DFT results

Calculations on Al₂BP₃ in P3m1, No. 156 (biaxially strained by -1.6% in the (0001) plane) with HSE06 yield a theoretical min. direct gap of 2.223 eV.
With LDA, we obtain for ordered Ge₀.₂₅Si₀.₇₅ in P-4m2, No. 115 a theoretical min. direct gap of 0.543 eV.